Simulation summary

formula & space group & system & theory & remark & result \\
\hline
CaZn$_{3}$Ge & I4mm & - & mBEEF & - & DOS within ~0.2 eV of E$_{F}$ 0.268 states/eV per atom \\
MnAu2Ga & Fm-3m & +2.4% uniaxial strain along [110], other dimensions held & HISS & - & DOS within ~0.2 eV of E$_{F}$ 0.247 states/eV per atom; spin polarization P close to the Fermi level -14.30 %; max. atomic spin moment m$_{s}$ 4.599 Bohr magnetons; ΔE vs. the undeformed cell 3.962 meV per atom; uniaxial stress (+ tensile, − compressive) 3.083 GPa \\
AgAl7 & P4/mmm & - & HSEsol & doubtful & DOS within ~0.2 eV of E$_{F}$ 0.307 states/eV per atom \\
CoCu8 & I4/mmm & - & PBEsol & - & DOS within ~0.2 eV of E$_{F}$ 0.712 states/eV per atom; spin polarization P close to the Fermi level -55.00 %; Hill shear modulus 61.33 GPa; modulus of elasticity (Hill average) 164.5 GPa; single-crystal elastic constant C11 280.7 GPa; single-crystal elastic constant C12 84.65 GPa \\
TiVGe & P4/nmm & - & optB88-vdW & - & DOS within ~0.2 eV of E$_{F}$ 0.568 states/eV per atom \\
Ag-Ce-Bi compound Ag3CeBi2 & P-3m1, no. 164 & - & PBEsol+SOC & - & DOS within ~0.2 eV of E$_{F}$ 1.626 states/eV per atom; max. atomic spin moment m$_{s}$ 0.833 Bohr magnetons; largest magnitude of the atomic orbital moment μ$_{L}$ 0.993 Bohr magnetons \\
Mo$_{3}$CuAl$_{4}$ & P4/mmm & - & HSE06 & - & DOS within ~0.2 eV of E$_{F}$ 0.442 states/eV per atom \\
Mo$_{2}$Sn$_{3}$Sb & Fmm2 & - & HISS & - & DOS within ~0.2 eV of E$_{F}$ 0.283 states/eV per atom \\
Ta$_{4}$WC$_{2}$N$_{3}$ & P3m1 & - & PBEsol+SOC & - & DOS within ~0.2 eV of E$_{F}$ 0.269 states/eV per atom \\
Y$_{3}$LiCu$_{2}$ & P4/mmm & - & LDA (VWN) & - & DOS within ~0.2 eV of E$_{F}$ 0.741 states/eV per atom \\
ZrMoSe$_{3}$Te & P3m1 & - & vdW-DF-cx & - & DOS within ~0.2 eV of E$_{F}$ 0.484 states/eV per atom \\
LaSn2Sb & P4/mmm & - & HSE06 & - & DOS within ~0.2 eV of E$_{F}$ 0.496 states/eV per atom; Hill shear modulus 23.01 GPa; modulus of elasticity (Hill average) 61.18 GPa; single-crystal elastic constant C11 84.07 GPa; single-crystal elastic constant C12 53.37 GPa; single-crystal elastic constant C13 50.36 GPa \\
epsilon-FeSi-type NiSi & - & under uniaxial strain of -2.4% in the [001] direction & r²SCAN & - & DOS within ~0.2 eV of E$_{F}$ 0.281 states/eV per atom; ΔE vs. the undeformed cell 1.503 meV per atom; uniaxial stress (+ tensile, − compressive) -1.678 GPa \\
Ag$_{2}$Pd$_{3}$Zn & P4/mmm & - & MS-B86bl & - & DOS within ~0.2 eV of E$_{F}$ 0.337 states/eV per atom \\
HfGeTe & P4/nmm & - & MS-PBEl & - & DOS within ~0.2 eV of E$_{F}$ 0.192 states/eV per atom \\
La$_{2}$Zn$_{2}$I & P$\bar{6}$m2 & - & SCAN & - & DOS within ~0.2 eV of E$_{F}$ 0.995 states/eV per atom \\
MgTiPt$_{2}$ & P4/mmm & - & r2SCAN+D3(BJ)-ATM & - & DOS within ~0.2 eV of E$_{F}$ 0.366 states/eV per atom; spin polarization P close to the Fermi level 28.16 %; max. atomic spin moment m$_{s}$ 0.554 Bohr magnetons \\
TiPt$_{2}$Ni & P4/mmm & - & optPBE-vdW & - & DOS within ~0.2 eV of E$_{F}$ 0.387 states/eV per atom; Fermi velocity averaged over the Fermi surface 2.421 10⁵ m/s \\
Hf$_{2}$GaC & R$\bar{3}$m & at the lattice parameters of Ti$_{2}$GaC & MS-PBEl & - & DOS within ~0.2 eV of E$_{F}$ 0.304 states/eV per atom; Fermi velocity averaged over the Fermi surface 5.962 10⁵ m/s \\
Ni$_{2}$B & C2/m & - & r²SCAN & - & DOS within ~0.2 eV of E$_{F}$ 0.445 states/eV per atom; ħω_p (directional average) 4.674 eV; direction-averaged resistivity scaling figure of merit (ρ$_{0λ}$) 9.633 10⁻¹⁶ Ω m² \\
SrCu$_{3}$Zn$_{2}$ & P6/mmm & - & optB88-vdW & - & DOS within ~0.2 eV of E$_{F}$ 0.339 states/eV per atom \\
Ti$_{3}$In$_{2}$Al & P4/mmm & - & AM05 & - & DOS within ~0.2 eV of E$_{F}$ 0.972 states/eV per atom \\
ZnLa$_{2}$ & Cmcm & - & r²SCAN & - & DOS within ~0.2 eV of E$_{F}$ 1.025 states/eV per atom; Hill shear modulus 20.39 GPa; modulus of elasticity (Hill average) 51.80 GPa; Poisson's ratio (Voigt–Reuss–Hill average) 0.271; speed of sound (longitudinal, polycrystalline) 3.213 km s⁻¹; isotropic aggregate V$_{S}$ 1.802 km s⁻¹ \\
Ti$_{3}$W$_{2}$ & R$\bar{3}$m & - & r²SCAN & - & DOS within ~0.2 eV of E$_{F}$ 1.077 states/eV per atom \\